Calculated properties

Within rev-vdW-DF2, trimethylsilyldimethylamine adsorbed on unpassivated rhenium (0001) (0.95 intact molecules per nm²) is found to have a closest bonding distance of adsorbate N to surface Re of 2.45 angstrom.